Relaxed structures from a DFT study of Co on Mg's site in MgZnSe2 (P-4m2)

They can include metastable forms and reference structures, such as a clean host or a free molecule. Learned potentials proposed many of the starting structures, and made any amorphous part.

A periodic cell (CoMg23Se48Zn24, atomic moments summing to 2.7 μB), relaxed in r2SCAN+rVV10:
96
Lattice="0 8.1612 11.6317 8.1612 -12.2419 0 8.1612 12.2419 0" pbc="T T T"
Mg 8.16 -8.194 0.001
Mg 8.156 -4.085 0.003
Mg 12.235 -4.074 -0.001
Mg 12.277 0.007 0.003
Co 16.319 0.004 0.002
Mg 4.08 4.083 0.003
Mg 8.159 4.098 0.008
Mg 12.24 4.087 0.001
Mg 8.156 8.204 -0.001
Se 8.16 -10.3 1.463
Se 8.159 -6.142 1.521
Se 4.079 -2.036 1.523
Se 8.16 -2.038 1.527
Se 12.243 -2.034 1.525
Se 4.079 2.04 1.525
Se 8.161 2.05 1.532
Se 12.24 2.045 1.527
Se 4.08 6.127 1.526
Se 12.241 6.128 1.526
Se 8.159 6.155 1.526
Se 8.158 10.307 1.461
Zn 6.121 -6.12 2.906
Zn 10.2 -6.122 2.905
Zn 6.118 -2.039 2.906
Zn 10.203 -2.039 2.908
Zn 2.021 2.016 2.881
Zn 6.117 2.044 2.911
Zn 10.203 2.049 2.917
Zn 14.298 2.023 2.883
Zn 6.119 6.13 2.909
Zn 10.201 6.134 2.907
Zn 6.136 10.225 2.882
Zn 10.184 10.223 2.877
Se 6.12 -4.079 4.29
Se 10.2 -4.082 4.289
Se 2.038 -0.004 4.288
Se 6.118 0 4.292
Se 10.2 0.002 4.291
Se 14.279 0.002 4.291
Se 2.024 4.066 4.266
Se 6.112 4.09 4.295
Se 10.203 4.096 4.297
Se 14.294 4.07 4.271
Se 6.127 8.181 4.274
Se 10.19 8.183 4.273
Mg 8.16 -8.161 5.813
Mg 8.16 -4.078 5.819
Mg 4.079 -0.007 5.824
Mg 8.159 0.002 5.82
Mg 12.237 -0.009 5.824
Mg 4.059 4.091 5.815
Mg 8.156 4.091 5.819
Mg 12.255 4.094 5.817
Mg 4.084 8.171 5.814
Mg 8.159 8.175 5.81
Mg 12.233 8.174 5.811
Mg 8.158 12.242 5.817
Se 8.158 -6.119 7.345
Se 8.156 -2.039 7.347
Se 4.078 2.045 7.338
Se 8.161 2.046 7.342
Se 12.241 2.044 7.337
Se 8.163 6.136 7.341
Se 8.164 10.205 7.35
Se 8.159 14.284 7.342
Se 4.06 6.137 7.356
Se 12.257 6.141 7.354
Se 4.066 10.193 7.368
Se 12.26 10.195 7.367
Zn 6.119 2.044 8.719
Zn 10.202 2.042 8.72
Zn 6.117 6.125 8.718
Zn 10.206 6.127 8.724
Zn 6.121 10.202 8.729
Zn 10.206 10.204 8.732
Zn 6.118 14.286 8.721
Zn 10.201 14.285 8.721
Zn 6.142 -2.051 8.76
Zn 10.178 -2.051 8.753
Zn 2.015 6.14 8.754
Zn 14.301 6.141 8.754
Se 6.12 0.01 10.109
Se 10.201 0.005 10.108
Se 2.035 4.081 10.107
Se 6.118 4.084 10.102
Se 10.195 4.082 10.103
Se 14.279 4.083 10.108
Se 6.101 8.161 10.11
Se 10.221 8.165 10.113
Se 6.121 12.248 10.107
Se 10.199 12.249 10.108
Se 1.938 8.166 10.172
Se 14.38 8.163 10.175
Mg 4.076 4.085 11.629
Mg 4.043 8.163 11.629
Mg 8.16 8.168 11.629

A periodic cell (CoMg11Se24Zn12, charge +2, net moment 1 μB), relaxed in HSE06:
48
Lattice="-4.0806 -8.1612 -5.8158 4.0806 -8.1612 5.8158 -8.1612 4.0806 5.8158" pbc="T T T"
Zn -6.169 -6.155 -2.88
Se -2.052 -12.223 -1.52
Se -6.122 -8.169 -1.51
Se -2.039 -8.163 -1.477
Se -6.182 -4.107 -1.529
Se -2.086 -4.102 -1.54
Mg -4.098 -12.217 0.009
Mg -4.096 -8.18 0.04
Mg -8.222 -4.097 0.024
Mg -4.128 -4.109 0.006
Se -0.012 -14.423 1.494
Se 0.01 -10.234 1.549
Se -8.171 -6.134 1.527
Se -4.074 -6.131 1.535
Se 0.035 -6.078 1.532
Se -8.179 -2.039 1.499
Se -4.088 -2.047 1.492
Se -0.004 -1.906 1.486
Se -4.083 -10.216 1.573
Zn -6.15 -10.153 2.9
Zn -2.033 -10.21 2.938
Zn -10.163 -6.075 2.927
Zn -6.112 -6.112 2.91
Zn -2.025 -6.105 2.896
Zn -10.166 -2.087 2.92
Zn -6.132 -2.056 2.889
Zn -2.093 -2.009 2.909
Se -6.278 -12.252 4.308
Se -6.101 -8.16 4.305
Se 2.191 -8.162 4.303
Se -1.944 -8.149 4.274
Se -6.127 -4.074 4.283
Se -2.016 -4.055 4.256
Se -6.136 -0.003 4.27
Mg -8.149 -8.191 5.792
Mg -4.018 -8.171 5.778
Mg -8.133 -4.081 5.833
Mg -4.067 -4.068 5.765
Mg -8.178 0.035 5.764
Mg -4.102 0.008 5.798
Mg 0.071 -8.147 5.85
Se -4.078 -6.119 7.289
Se -0.013 -6.1 7.343
Se -4.066 -2.038 7.315
Zn -6.078 -6.177 8.685
Zn -2.082 -6.163 8.688
Zn -6.072 -1.98 8.691
Co -4.08 -4.079 11.628

A periodic cell (CoMg11Se24Zn12, charge +1, net moment 4 μB), relaxed in HSE06:
48
Lattice="-4.0806 -8.1612 -5.8158 4.0806 -8.1612 5.8158 -8.1612 4.0806 5.8158" pbc="T T T"
Zn -6.164 -6.149 -2.914
Se -2.054 -12.207 -1.524
Se -6.114 -8.169 -1.527
Se -2.049 -8.169 -1.509
Se -6.156 -4.105 -1.548
Se -2.078 -4.115 -1.54
Mg -4.098 -12.215 0
Mg -4.093 -8.178 0.024
Mg -8.184 -4.096 0.007
Mg -4.122 -4.106 -0.007
Se -0.002 -1.909 1.437
Se -0.015 -14.418 1.453
Se 0.013 -10.212 1.544
Se -8.154 -6.136 1.51
Se -4.076 -6.131 1.526
Se 0.031 -6.102 1.534
Se -8.159 -2.042 1.497
Se -4.084 -2.05 1.494
Se -4.095 -10.211 1.565
Zn -6.144 -10.17 2.921
Zn -2.036 -10.201 2.92
Zn -10.176 -6.09 2.891
Zn -6.113 -6.122 2.909
Zn -2.029 -6.117 2.894
Zn -10.176 -2.079 2.894
Zn -6.121 -2.055 2.892
Zn -2.064 -2.016 2.886
Se -6.099 -8.153 4.314
Se -1.978 -8.152 4.287
Se -6.12 -4.081 4.286
Se -2.018 -4.058 4.25
Se -6.123 -0.015 4.29
Se -6.269 -12.24 4.361
Se 2.179 -8.156 4.354
Mg -8.154 -8.162 5.798
Mg -4.031 -8.154 5.804
Co 4.075 -8.157 5.812
Mg 0.03 -8.144 5.848
Mg -8.148 -4.079 5.821
Mg -4.061 -4.07 5.778
Mg -8.177 0.003 5.78
Mg -4.081 -0.011 5.806
Se -4.078 -6.104 7.323
Se -0.036 -6.091 7.346
Se -4.07 -2.05 7.334
Zn -6.094 -6.154 8.722
Zn -2.079 -6.146 8.735
Zn -6.085 -1.998 8.727

A periodic cell (CoMg11Se24Zn12, net moment 3 μB), relaxed in HSE06:
48
Lattice="-4.0806 -8.1612 -5.8158 4.0806 -8.1612 5.8158 -8.1612 4.0806 5.8158" pbc="T T T"
Zn -6.116 -6.137 -2.933
Se -2.042 -12.223 -1.529
Se -6.121 -8.166 -1.528
Se -2.045 -8.163 -1.524
Se -6.132 -4.096 -1.535
Se -2.051 -4.097 -1.538
Mg -4.079 -12.234 -0.003
Mg -4.086 -8.174 0.006
Mg 0 -8.161 0.001
Mg -8.18 -4.091 -0.01
Mg -4.09 -4.089 -0.013
Mg -0.011 -4.07 -0.011
Se -0.008 -14.348 1.461
Se -4.09 -10.208 1.542
Se 0.011 -10.206 1.525
Se -8.159 -6.125 1.517
Se -4.074 -6.125 1.518
Se 0.023 -6.114 1.521
Se -8.162 -2.048 1.508
Se -4.084 -2.044 1.508
Se -0.001 -1.972 1.453
Zn -6.136 -10.213 2.935
Zn -2.033 -10.203 2.91
Zn -10.215 -6.105 2.881
Zn -6.116 -6.123 2.907
Zn -2.025 -6.119 2.899
Zn -10.217 -2.058 2.879
Zn -6.124 -2.045 2.9
Zn -2.029 -2.026 2.874
Se -6.194 -12.244 4.349
Se -6.114 -8.159 4.301
Se -2.018 -8.157 4.296
Se 2.107 -8.16 4.341
Se -6.12 -4.081 4.295
Se -2.029 -4.066 4.274
Se -6.127 -0.006 4.292
Mg -8.161 -8.17 5.811
Mg -4.065 -8.16 5.815
Mg 0.025 -8.151 5.824
Co 4.075 -8.159 5.811
Mg -4.068 -4.074 5.802
Mg -4.084 -0.002 5.81
Se -4.079 -6.114 7.331
Se -0.02 -6.108 7.343
Se -4.076 -2.041 7.335
Zn -6.106 -6.113 8.739
Zn -2.06 -6.111 8.743
Zn -6.101 -2.044 8.742

A periodic cell (CoMg11Se24Zn12, charge -1, net moment 2 μB), relaxed in HSE06:
48
Lattice="-4.0806 -8.1612 -5.8158 4.0806 -8.1612 5.8158 -8.1612 4.0806 5.8158" pbc="T T T"
Zn -6.048 -6.122 -2.951
Zn -2.084 -10.197 -2.934
Zn -2.082 -6.125 -2.931
Se -2.03 -12.246 -1.532
Se -6.117 -8.161 -1.525
Se -2.036 -8.163 -1.511
Se -6.132 -4.091 -1.512
Se -2.037 -4.075 -1.534
Mg -4.06 -12.256 0.002
Mg 0.002 -12.316 0.017
Mg -8.158 -8.157 -0.002
Mg -4.081 -8.174 0.002
Mg -8.218 -4.085 -0.018
Mg -4.076 -4.07 -0.01
Mg -0.004 -4 0.012
Se 0.025 -14.384 1.466
Se -4.09 -10.213 1.53
Se -0.007 -10.226 1.495
Se -8.158 -6.12 1.524
Se -4.075 -6.119 1.519
Se 0.001 -6.095 1.486
Se -8.155 -2.049 1.526
Se -4.065 -2.036 1.523
Se 0.029 -1.93 1.458
Zn -2.033 -10.216 2.905
Zn 2.036 -10.182 2.902
Zn -6.122 -6.135 2.91
Zn -2.019 -6.119 2.899
Zn 2.038 -6.139 2.906
Zn -6.112 -2.028 2.905
Zn -1.959 -2.028 2.86
Zn -6.128 -10.276 2.963
Se -6.117 -8.175 4.299
Se -2.034 -8.164 4.294
Se 2.032 -8.161 4.267
Se -6.109 -4.082 4.294
Se -2.022 -4.071 4.285
Se -6.122 0.011 4.295
Se -6.227 -12.245 4.389
Mg -4.076 -8.17 5.822
Mg 0.033 -8.152 5.81
Co 3.942 -8.152 5.759
Mg -8.158 -4.082 5.815
Mg -4.062 -4.079 5.815
Se -4.068 -6.122 7.334
Se -4.07 -2.039 7.335
Se 0.005 -6.122 7.354
Zn -2.037 -6.051 8.773

A periodic cell (CoMg11Se24Zn12, charge +3), relaxed in HSE06:
48
Lattice="-4.0806 -8.1612 -5.8158 4.0806 -8.1612 5.8158 -8.1612 4.0806 5.8158" pbc="T T T"
Co -4.08 -8.163 -5.803
Zn -6.227 -6.181 -2.865
Se -6.151 -4.124 -1.558
Se -2.07 -12.175 -1.514
Se -6.075 -8.182 -1.525
Se -2.047 -8.168 -1.484
Se -2.091 -4.153 -1.545
Mg -4.112 -12.183 0.019
Mg -8.126 -8.191 0.001
Mg -4.127 -4.14 0.003
Mg -4.08 -8.197 0.072
Mg -8.137 -4.104 0.055
Se 0.004 -14.531 1.339
Se 0.005 -1.79 1.333
Se -8.118 -6.155 1.508
Se -4.056 -6.142 1.538
Se -4.099 -2.064 1.473
Se -8.129 -2.031 1.482
Se -4.096 -10.228 1.626
Se 0.032 -10.214 1.583
Se 0.057 -6.095 1.568
Zn -6.153 -10.048 2.922
Zn -10.064 -6.052 2.928
Zn -6.075 -6.099 2.925
Zn -2.023 -6.112 2.905
Zn -10.078 -2.123 2.913
Zn -6.111 -2.075 2.911
Zn -2.152 -1.999 2.902
Zn -2.022 -10.187 2.957
Se -1.988 -4.033 4.231
Se -1.925 -8.135 4.304
Se -6.114 -4.08 4.308
Se -6.096 -0.037 4.322
Se -6.074 -8.116 4.362
Se -6.398 -12.241 4.493
Se 2.311 -8.152 4.479
Mg -8.174 -0.046 5.742
Mg -8.15 -8.113 5.769
Mg -3.985 -8.136 5.811
Mg -8.125 -4.079 5.843
Mg -4.039 -4.058 5.755
Mg 0.024 -8.125 5.919
Se -4.06 -6.074 7.333
Se -0.053 -6.053 7.376
Se -4.048 -2.068 7.358
Zn -6.055 -6.244 8.688
Zn -2.099 -6.243 8.728
Zn -6.05 -1.908 8.701

A periodic cell (CoMg11Se24Zn12, charge +3), relaxed in HSE06 with forces of up to 0.12 eV/Å left:
48
Lattice="-4.0806 -8.1612 -5.8158 4.0806 -8.1612 5.8158 -8.1612 4.0806 5.8158" pbc="T T T"
Co -4.074 -8.162 -5.803
Zn -6.13 -6.148 -2.904
Se -2.044 -12.22 -1.513
Se -6.098 -8.169 -1.513
Se -2.021 -8.164 -1.493
Se -6.155 -4.105 -1.525
Se -2.057 -4.106 -1.533
Mg -4.079 -12.211 0.006
Mg -8.15 -8.165 -0.005
Mg -4.062 -8.177 0.011
Mg -8.193 -4.093 0.026
Mg -4.094 -4.109 -0.012
Se -0.001 -14.395 1.5
Se -8.153 -6.137 1.538
Se -4.075 -2.056 1.524
Se -8.161 -2.042 1.52
Se 0.011 -1.933 1.492
Se -4.073 -10.202 1.599
Se 0.026 -10.22 1.567
Se -4.06 -6.132 1.564
Se 0.048 -6.09 1.556
Zn -6.136 -10.165 2.927
Zn -2.011 -10.199 2.933
Zn -10.165 -6.088 2.922
Zn -6.107 -6.113 2.914
Zn -2 -6.107 2.903
Zn -10.174 -2.081 2.913
Zn -6.121 -2.053 2.898
Zn -2.043 -2.018 2.888
Se -6.242 -12.243 4.33
Se -6.092 -8.153 4.324
Se 2.175 -8.161 4.322
Se -1.951 -8.148 4.303
Se -6.113 -4.077 4.3
Se -2.013 -4.053 4.278
Se -6.108 -0.004 4.289
Mg -8.153 -8.178 5.811
Mg -4.019 -8.159 5.814
Mg -8.137 -4.079 5.84
Mg -4.061 -4.068 5.798
Mg -8.159 0.022 5.785
Mg 0.082 -8.144 5.854
Se -4.07 -6.109 7.335
Se -0.005 -6.092 7.376
Se -4.055 -2.039 7.352
Zn -6.083 -6.16 8.724
Zn -2.07 -6.142 8.722
Zn -6.072 -1.997 8.73

A periodic cell (CoMg11Se24Zn12, charge -3), relaxed in HSE06 with forces of up to 0.14 eV/Å left:
48
Lattice="-4.0806 -8.1612 -5.8158 4.0806 -8.1612 5.8158 -8.1612 4.0806 5.8158" pbc="T T T"
Zn -2.124 -10.233 -2.954
Zn -6.01 -6.137 -2.975
Zn -2.102 -6.079 -2.945
Se -2.034 -8.161 -1.553
Se -2.018 -12.26 -1.508
Se -6.083 -8.155 -1.508
Se -6.117 -4.085 -1.526
Se -2.029 -4.059 -1.496
Mg -8.217 -4.082 -0.05
Mg -4.049 -12.248 0.011
Mg -8.138 -8.156 0.002
Mg -4.035 -8.18 0
Mg -0.032 -8.159 -0.002
Mg -4.077 -4.07 0.005
Mg 0.008 -4.043 0.03
Se 0.025 -14.359 1.408
Se 0.013 -1.933 1.383
Se -4.076 -10.21 1.548
Se 0.02 -10.198 1.505
Se -8.154 -6.111 1.515
Se -4.064 -6.128 1.525
Se 0.023 -6.125 1.515
Se -8.138 -2.06 1.518
Se -4.056 -2.04 1.539
Zn -1.917 -2.002 2.844
Zn -2.009 -10.187 2.915
Zn -6.123 -6.124 2.91
Zn -2.008 -6.142 2.92
Zn -6.106 -2.043 2.915
Zn -6.12 -10.323 3.001
Zn 2.071 -10.15 2.951
Zn 2.075 -6.187 2.963
Se -6.097 -8.17 4.309
Se 2.127 -8.176 4.347
Se -6.104 -4.086 4.341
Se -2 -4.069 4.279
Se -6.109 0.005 4.308
Se -1.984 -8.163 4.354
Se -6.331 -12.244 4.495
Mg -8.144 -8.197 5.837
Mg -4.059 -8.17 5.838
Mg 0.13 -8.146 5.848
Mg -4.026 -4.084 5.829
Co 3.917 -8.132 5.868
Se -4.033 -6.123 7.339
Se -4.042 -2.039 7.334
Se 0.008 -6.104 7.372
Zn -2.022 -6.002 8.819

A periodic cell (CoMg11Se24Zn12, charge -3, net moment 2 μB), relaxed in HSE06:
48
Lattice="-4.0806 -8.1612 -5.8158 4.0806 -8.1612 5.8158 -8.1612 4.0806 5.8158" pbc="T T T"
Zn -2.087 -10.209 -2.935
Zn -6.029 -6.117 -2.932
Zn -2.071 -6.115 -2.918
Se -2.021 -12.247 -1.508
Se -6.106 -8.158 -1.503
Se -2.019 -8.168 -1.506
Se -6.107 -4.086 -1.488
Se -2.02 -4.076 -1.502
Mg 0.018 -12.301 0.026
Mg -4.054 -12.248 0.016
Mg -8.143 -8.165 0.008
Mg -4.064 -8.174 0.006
Mg -8.183 -4.084 -0.001
Mg -4.065 -4.073 0.01
Mg 0.017 -4.013 0.032
Se 0.032 -1.927 1.447
Se 0.041 -14.37 1.468
Se -4.074 -10.205 1.531
Se 0.009 -10.22 1.494
Se -8.158 -6.124 1.524
Se -4.063 -6.126 1.516
Se 0.013 -6.101 1.491
Se -8.15 -2.045 1.533
Se -4.048 -2.04 1.535
Zn -2.016 -10.205 2.92
Zn 2.046 -10.181 2.917
Zn -6.114 -6.135 2.913
Zn -2.01 -6.125 2.918
Zn 2.049 -6.148 2.919
Zn -6.101 -2.031 2.92
Zn -1.941 -2.027 2.879
Zn -6.109 -10.275 2.966
Se -6.103 -8.176 4.318
Se -2.02 -8.162 4.33
Se 2.028 -8.164 4.306
Se -6.095 -4.084 4.315
Se -2.009 -4.069 4.306
Se -6.109 0.014 4.317
Se -6.185 -12.24 4.407
Mg -4.064 -8.161 5.837
Mg 0.034 -8.151 5.845
Co 3.974 -8.132 5.761
Mg -8.148 -4.08 5.819
Mg -4.044 -4.082 5.829
Se -4.057 -2.044 7.343
Se -4.054 -6.118 7.35
Se 0.025 -6.113 7.361
Zn -2.017 -6.047 8.784

A periodic cell (CoMg11Se24Zn12, charge -2, net moment 1 μB), relaxed in HSE06:
48
Lattice="-4.0806 -8.1612 -5.8158 4.0806 -8.1612 5.8158 -8.1612 4.0806 5.8158" pbc="T T T"
Zn -2.109 -10.198 -2.953
Zn -6.036 -6.125 -2.956
Zn -2.104 -6.121 -2.951
Se -2.038 -12.238 -1.532
Se -6.117 -8.158 -1.514
Se -2.047 -8.161 -1.525
Se -6.103 -4.091 -1.517
Se -2.041 -4.084 -1.527
Mg -4.064 -12.254 -0.002
Mg -0.008 -12.304 0.017
Mg -8.158 -8.165 0.003
Mg -4.08 -8.171 -0.001
Mg -0.011 -8.164 -0.01
Mg -8.163 -4.084 -0.007
Mg -4.068 -4.069 0.004
Mg -0.013 -4.017 0.021
Se 0.015 -14.399 1.429
Se 0.009 -1.918 1.428
Se -4.085 -10.212 1.522
Se -0.001 -10.215 1.495
Se -8.166 -6.123 1.519
Se -4.084 -6.123 1.516
Se -0.007 -6.111 1.491
Se -8.159 -2.044 1.523
Se -4.074 -2.039 1.533
Zn -6.124 -10.265 2.942
Zn -2.03 -10.208 2.906
Zn 2.031 -10.164 2.925
Zn 2.024 -6.158 2.925
Zn -6.131 -6.136 2.91
Zn -2.031 -6.124 2.908
Zn -6.122 -2.029 2.915
Zn -1.958 -2.019 2.861
Se -6.124 -8.172 4.305
Se -2.041 -8.162 4.31
Se 2.025 -8.16 4.324
Se -6.115 -4.085 4.305
Se -2.023 -4.068 4.285
Se -6.127 0.008 4.311
Se -6.15 -12.243 4.374
Mg -4.085 -8.162 5.828
Mg 0.01 -8.154 5.835
Mg -4.059 -4.082 5.813
Se -4.072 -6.115 7.34
Se -4.081 -2.048 7.338
Se 0.009 -6.112 7.353
Zn -2.029 -6.065 8.761
Co -4.126 -4.08 11.509

A periodic cell (CoMg11Se24Zn12, charge -3, net moment 2 μB), relaxed in HSE06:
48
Lattice="-4.0806 -8.1612 -5.8158 4.0806 -8.1612 5.8158 -8.1612 4.0806 5.8158" pbc="T T T"
Zn -6.039 -6.124 -2.955
Zn -2.109 -10.205 -2.948
Zn -2.102 -6.118 -2.947
Se -2.032 -12.241 -1.519
Se -6.122 -8.158 -1.518
Se -2.042 -8.163 -1.522
Se -6.104 -4.094 -1.508
Se -2.03 -4.08 -1.519
Mg -0.003 -12.309 0.027
Mg -4.082 -8.169 -0.009
Mg -0.005 -8.163 -0.005
Mg -8.166 -4.085 -0.01
Mg -4.066 -4.071 -0.001
Mg -0.006 -4.012 0.027
Se 0.015 -14.4 1.434
Se 0.01 -1.919 1.431
Se -4.083 -10.206 1.51
Se 0.001 -10.218 1.489
Se -8.176 -6.124 1.516
Se -4.086 -6.124 1.508
Se -0.005 -6.106 1.485
Se -8.165 -2.047 1.519
Se -4.071 -2.038 1.522
Zn -6.119 -10.264 2.938
Zn -2.032 -10.21 2.908
Zn 2.029 -10.163 2.926
Zn 2.022 -6.156 2.924
Zn -6.134 -6.137 2.909
Zn -2.034 -6.123 2.909
Zn -6.121 -2.027 2.912
Zn -1.961 -2.023 2.861
Se -6.127 -8.178 4.309
Se -2.051 -8.164 4.318
Se 2.027 -8.158 4.328
Se -6.113 -4.083 4.307
Se -2.029 -4.067 4.293
Se -6.127 0.013 4.31
Se -6.147 -12.244 4.369
Mg -4.091 -8.159 5.832
Mg 0.008 -8.156 5.824
Mg -4.062 -4.081 5.818
Mg 0.012 -4.091 5.813
Mg -4.08 -0.005 5.818
Se -4.073 -6.113 7.343
Se 0.014 -6.119 7.338
Se -4.084 -2.046 7.339
Zn -2.022 -6.063 8.756
Co -4.12 -4.079 11.514

A periodic cell (CoMg11Se24Zn12, charge +2, net moment 3 μB), relaxed in HSE06:
48
Lattice="-4.0806 -8.1612 -5.8158 4.0806 -8.1612 5.8158 -8.1612 4.0806 5.8158" pbc="T T T"
Zn -6.166 -6.151 -2.897
Se -2.056 -12.208 -1.53
Se -6.109 -8.168 -1.519
Se -2.044 -8.163 -1.5
Se -6.156 -4.107 -1.537
Se -2.079 -4.111 -1.547
Mg -0.015 -12.257 -0.01
Mg -4.094 -12.217 0.003
Mg -4.088 -8.18 0.028
Mg 0.003 -8.158 0.025
Mg -8.189 -4.101 -0.014
Mg -4.119 -4.109 -0.01
Mg -0.03 -4.057 -0.035
Se 0.005 -1.897 1.45
Se -0.018 -14.423 1.461
Se 0.01 -10.22 1.54
Se -8.154 -6.137 1.535
Se -4.068 -6.131 1.535
Se 0.028 -6.085 1.524
Se -4.086 -2.051 1.494
Se -8.165 -2.05 1.513
Se -4.091 -10.213 1.574
Zn -6.136 -10.161 2.9
Zn -2.033 -10.201 2.932
Zn -10.183 -6.08 2.908
Zn -6.095 -6.125 2.891
Zn -2.021 -6.112 2.903
Zn -10.184 -2.084 2.903
Zn -6.113 -2.06 2.87
Zn -2.081 -2.009 2.893
Se -6.107 -8.154 4.327
Se -1.966 -8.151 4.29
Se 2.18 -8.15 4.337
Se -6.126 -4.082 4.297
Se -2.009 -4.05 4.252
Se -6.132 -0.016 4.292
Se -6.272 -12.254 4.354
Mg -4.016 -8.163 5.782
Co 4.064 -8.158 5.81
Mg 0.046 -8.144 5.843
Mg -4.046 -4.072 5.758
Mg -4.074 -0.008 5.784
Se -4.084 -6.108 7.328
Se -0.025 -6.096 7.349
Se -4.075 -2.045 7.348
Zn -6.108 -6.162 8.71
Zn -2.067 -6.159 8.697
Zn -6.107 -1.99 8.717

A periodic cell (CoMg11Se24Zn12, charge +2, net moment 5 μB), relaxed in HSE06:
48
Lattice="-4.0806 -8.1612 -5.8158 4.0806 -8.1612 5.8158 -8.1612 4.0806 5.8158" pbc="T T T"
Zn -6.149 -6.156 -2.918
Se -2.045 -12.203 -1.532
Se -6.12 -8.174 -1.52
Se -2.033 -8.167 -1.508
Se -6.163 -4.111 -1.533
Se -2.062 -4.121 -1.547
Mg -0.014 -12.262 -0.005
Mg -4.08 -12.214 -0.024
Mg -4.071 -8.18 -0.006
Mg 0.001 -8.163 0.019
Mg -8.201 -4.093 0.008
Mg -4.097 -4.11 -0.034
Mg -0.028 -4.062 -0.027
Se -0.009 -14.423 1.463
Se 0.02 -10.223 1.538
Se -8.152 -6.134 1.512
Se -4.072 -6.137 1.55
Se 0.039 -6.096 1.523
Se -4.098 -2.054 1.508
Se -8.163 -2.04 1.497
Se 0.007 -1.905 1.452
Se -4.094 -10.212 1.592
Zn -6.158 -10.151 2.91
Zn -2.01 -10.2 2.92
Zn -10.171 -6.084 2.902
Zn -6.123 -6.116 2.899
Zn -2.003 -6.116 2.889
Zn -10.176 -2.085 2.901
Zn -6.137 -2.059 2.883
Zn -2.061 -2.014 2.868
Se -1.977 -8.15 4.305
Se 2.184 -8.156 4.338
Se -6.11 -8.147 4.321
Se -6.128 -4.081 4.291
Se -2.023 -4.05 4.256
Se -6.13 -0.017 4.291
Se -6.276 -12.243 4.355
Mg -4.038 -8.15 5.807
Co 4.058 -8.159 5.811
Mg 0.063 -8.141 5.831
Mg -4.066 -4.068 5.778
Mg -4.087 -0.011 5.807
Se -4.088 -6.101 7.321
Se -4.075 -2.047 7.333
Se -0.038 -6.083 7.371
Zn -6.101 -6.166 8.723
Zn -2.094 -6.165 8.712
Zn -6.095 -1.987 8.724

A periodic cell (CoMg11Se24Zn12, charge +3), relaxed in DD-RSH-CAM:
48
Lattice="-4.0806 -8.1612 -5.8158 4.0806 -8.1612 5.8158 -8.1612 4.0806 5.8158" pbc="T T T"
Zn -6.114 -6.113 -2.9
Se -2.051 -12.229 -1.513
Se -2.026 -8.195 -1.488
Se -6.049 -8.149 -1.515
Se -6.179 -4.092 -1.485
Se -2.06 -4.123 -1.526
Mg -4.064 -12.187 0.044
Mg -0.02 -12.235 0.017
Mg -4.051 -8.188 0.041
Mg 0.013 -8.17 0.025
Mg -8.229 -4.107 0.013
Mg -4.098 -4.09 -0.034
Se 0.023 -14.387 1.439
Se 0.117 -1.913 1.358
Se -0.011 -10.21 1.533
Se -8.12 -6.172 1.513
Se 0.041 -6.105 1.509
Se -8.147 -2.07 1.53
Se -4.029 -2.04 1.498
Se -4.035 -6.113 1.556
Se -4.126 -10.196 1.663
Zn -1.955 -1.97 2.838
Zn -10.146 -6.12 2.921
Zn -6.085 -6.134 2.881
Zn -1.98 -6.082 2.917
Zn -10.183 -2.093 2.928
Zn -6.065 -2.046 2.859
Zn -6.213 -10.197 2.974
Zn -2.025 -10.172 2.963
Se 2.201 -8.172 4.315
Se -6.098 -4.091 4.305
Se -1.96 -3.996 4.27
Se -6.1 -0.04 4.31
Se -6.099 -8.146 4.362
Se -1.948 -8.119 4.355
Se -6.387 -12.291 4.479
Mg -4.011 -8.165 5.813
Mg -4.018 -4.078 5.753
Mg -8.166 -0.022 5.775
Mg -4.029 -0.024 5.754
Mg 0.091 -8.093 5.865
Co 3.975 -8.139 5.862
Se -4.082 -6.105 7.325
Se -4.071 -2.045 7.324
Se -0.03 -6.061 7.404
Zn -6.13 -6.189 8.706
Zn -2.097 -6.158 8.745
Zn -6.109 -2.015 8.723

A periodic cell (CoMg11Se24Zn12, charge +3, net moment 2 μB), relaxed in DD-RSH-CAM:
48
Lattice="-4.0806 -8.1612 -5.8158 4.0806 -8.1612 5.8158 -8.1612 4.0806 5.8158" pbc="T T T"
Co -4.065 -8.156 -5.785
Zn -6.124 -6.124 -2.883
Se -2.03 -12.232 -1.486
Se -6.098 -8.165 -1.495
Se -2.013 -8.173 -1.485
Se -6.169 -4.086 -1.49
Se -2.06 -4.101 -1.506
Mg -4.075 -12.208 0.007
Mg -4.059 -8.167 -0.007
Mg -4.101 -4.099 -0.005
Mg -8.205 -4.099 0.053
Se 0.006 -14.34 1.519
Se -8.156 -6.151 1.513
Se 0.04 -6.096 1.53
Se -4.07 -2.055 1.523
Se -8.161 -2.042 1.502
Se 0.012 -2.001 1.502
Se -4.064 -10.181 1.587
Se 0.017 -10.204 1.551
Se -4.061 -6.131 1.563
Zn -6.147 -10.164 2.93
Zn -10.167 -6.11 2.896
Zn -6.128 -6.121 2.925
Zn -1.999 -6.103 2.913
Zn -10.168 -2.072 2.903
Zn -6.128 -2.062 2.905
Zn -2.036 -2.028 2.904
Zn -2.013 -10.183 2.955
Se -6.203 -12.246 4.298
Se -6.092 -8.153 4.332
Se 2.139 -8.157 4.305
Se -1.96 -8.136 4.334
Se -6.108 -4.083 4.306
Se -2.017 -4.059 4.316
Se -6.105 -0.013 4.288
Mg -8.133 -8.163 5.813
Mg -4.039 -8.167 5.82
Mg -8.122 -4.081 5.813
Mg -4.073 -4.078 5.803
Mg -8.141 0.007 5.763
Mg -4.075 -0.007 5.8
Mg 0.071 -8.143 5.861
Se -4.074 -6.118 7.309
Se -4.054 -2.039 7.315
Se 0.007 -6.087 7.366
Zn -6.081 -6.162 8.708
Zn -2.073 -6.15 8.721
Zn -6.065 -1.994 8.695
